Computed values

rev-vdW-DF2 predicts that the band of the antisymmetric C-H stretch of CH3 bonded to Si (6 modes per cell) at the reacting site after the step O-H* + SiMe3(NMe2) → O-SiMe3* + HNMe2 on α-quartz SiO2(0001) surface with 9.7 geminal silanols/nm² (1.4 nm² supercell) (remark: such values missed their lab check in r2SCAN+rVV10; the product may have lower forms) has a mean harmonic wavenumber weighted by IR intensity of 3011 cm^-1.